- SiGe in Pm, -1.6% uniaxial strain along [010]: PW91 (remark: doubtful: the gap is so narrow that the bands may be inverted) directionally averaged hole effective mass (harmonic mean) 0.142 mₑ
- cubic MoTeBr in F-43m, #216: GGA-PBE directionally averaged hole effective mass (harmonic mean) 3.607 mₑ
- tetragonal Zn4SSe2Te in I-4, #82: GLLB-SC directionally averaged hole effective mass (harmonic mean) 0.279 mₑ
- Ge2Sc2Te5 in P-3m1, +3% uniaxial strain along [1-100]: rVV10 directionally averaged hole effective mass (harmonic mean) 0.606 mₑ, energy relative to the unstrained structure 5.054 meV atom⁻¹, tension-positive uniaxial stress 1.801 GPa
- cubic magnesium zinc cobalt oxide MgZnCo4O8 in F-43m, #216: GGA-PBEsol directionally averaged hole effective mass (harmonic mean) 3.070 mₑ
- trigonal calcium zinc oxide CaZn5O6 in P3m1, #156: GGA-PBEsol directionally averaged hole effective mass (harmonic mean) 0.776 mₑ
- monoclinic LiGeTaO5 in C2/c, #15, +2.4% uniaxial strain along [010]: GGA-PBE (remark: doubtful) directionally averaged hole effective mass (harmonic mean) 3.528 mₑ
- trigonal magnesium cadmium telluride MgCdTe2 in P3m1, #156, +0.75% biaxial strain in the (0001) plane: GGA-PBEsol directionally averaged hole effective mass (harmonic mean) 0.366 mₑ, energy relative to the unstrained structure 0.696 meV atom⁻¹, avg. in-plane stress (+ = tension) 0.493 GPa
- rhombohedral BaPbOS in R3m, #160, -2% uniaxial strain along [0001]: GGA-PBE (remark: doubtful) directionally averaged hole effective mass (harmonic mean) 0.774 mₑ
- ZrSe2 in P42/nmc: GGA-PBE directionally averaged hole effective mass (harmonic mean) 0.273 mₑ
- rhombohedral PI3 in R-3, #148, at 2 GPa: LDA directionally averaged hole effective mass (harmonic mean) 1.087 mₑ
- ReO3-type WO3, -3% uniaxial strain along [110], other dimensions held: r²SCAN (remark: doubtful) directionally averaged hole effective mass (harmonic mean) 1.629 mₑ
- LaLuAl2O6 in I-42m, at 6 GPa: GGA-PBE directionally averaged hole effective mass (harmonic mean) 1.082 mₑ
- tetragonal mercury zinc sulfide HgZn4S5 in I-4m2, #119: LDA directionally averaged hole effective mass (harmonic mean) 0.306 mₑ, shear modulus (VRH average) 31.34 GPa, polycrystalline Young's modulus (Hill) 83.43 GPa, stiffness matrix element C11 131.5 GPa, stiffness matrix element C12 43.24 GPa
- cubic barium titanium tin oxide Ba2TiSnO6 in Fm-3m, #225: GGA-PBE (remark: doubtful) directionally averaged hole effective mass (harmonic mean) 1.085 mₑ
- monoclinic Ta3SbO10 in Pm, #6, +2.25% uniaxial strain along [010]: GGA-PBE (remark: doubtful) directionally averaged hole effective mass (harmonic mean) 2.292 mₑ
- trigonal TiSn2SiO8 in P3m1, #156, at 1 GPa: GGA-PBEsol (remark: doubtful) directionally averaged hole effective mass (harmonic mean) 3.053 mₑ
- tetragonal CsKHCl in P4mm, #99, -1.2% uniaxial strain along [001]: LDA directionally averaged hole effective mass (harmonic mean) 1.015 mₑ
- pyrite-type PtP2 in Pa-3, #205, +3% biaxial strain in the (001) plane: r²SCAN (remark: doubtful) directionally averaged hole effective mass (harmonic mean) 0.230 mₑ
- monoclinic magnesium cadmium mercury oxide Mg4CdHgO6 in P2/m, #10: LDA (remark: doubtful) directionally averaged hole effective mass (harmonic mean) 1.042 mₑ
- In4SeS3 in Pm: GGA-PBE (remark: doubtful: it relaxed to a cell whose proportions differ from the given one's by over 8%) directionally averaged hole effective mass (harmonic mean) 0.668 mₑ
- trigonal tin hafnium oxide SnHf3O8 in P3m1, #156, -2% biaxial strain in the (10-10) plane: GGA-PBE (remark: doubtful) directionally averaged hole effective mass (harmonic mean) 1.920 mₑ
- monoclinic GeSi3O8 in C2, #5: PBE+D3(BJ) directionally averaged hole effective mass (harmonic mean) 2.485 mₑ
- rhombohedral cadmium magnesium sulfide CdMg4S5 in R3m, #160: GGA-PBEsol directionally averaged hole effective mass (harmonic mean) 0.609 mₑ
- trigonal Ti3GeO8 in P3m1, #156, +2% biaxial strain in the (11-20) plane: optB88-vdW (remark: doubtful) directionally averaged hole effective mass (harmonic mean) 1.454 mₑ
- orthorhombic SiC3 in Imm2, #44: GGA-PBEsol (remark: doubtful: the gap is so narrow that the bands may be inverted) directionally averaged hole effective mass (harmonic mean) 0.527 mₑ
- AlB5N6 in Amm2, at 1.5 GPa: GFN1-xTB (tight binding) (remark: doubtful) directionally averaged hole effective mass (harmonic mean) 1.798 mₑ
- monoclinic GeSi2O6 in C2, #5, -1.6% uniaxial strain along [001]: LDA directionally averaged hole effective mass (harmonic mean) 3.000 mₑ, energy relative to the unstrained structure 0.999 meV atom⁻¹, tension-positive uniaxial stress -1.713 GPa
- WMo3S4Te4 in Pm, +3% biaxial strain in the (001) plane: LDA directionally averaged hole effective mass (harmonic mean) 0.885 mₑ
- Cs2PbSnCl6 in P4/m, -2% uniaxial strain along [110]: GGA-PBEsol directionally averaged hole effective mass (harmonic mean) 0.172 mₑ, energy relative to the unstrained structure 1.944 meV atom⁻¹, tension-positive uniaxial stress -0.766 GPa
- trigonal W4S7Te in P3m1, #156, +3% uniaxial strain along [11-20], other dimensions held: GFN1-xTB (tight binding) directionally averaged hole effective mass (harmonic mean) 0.713 mₑ, energy relative to the unstrained structure 9.479 meV atom⁻¹, tension-positive uniaxial stress 5.592 GPa
- hexagonal tungsten molybdenum sulfide W3MoS8 in P-6m2, #187, +1.5% shear strain between [1-100] and [0001]: GFN1-xTB (tight binding) directionally averaged hole effective mass (harmonic mean) 0.703 mₑ, energy relative to the unstrained structure 0.125 meV atom⁻¹, shear stress component 0.157 GPa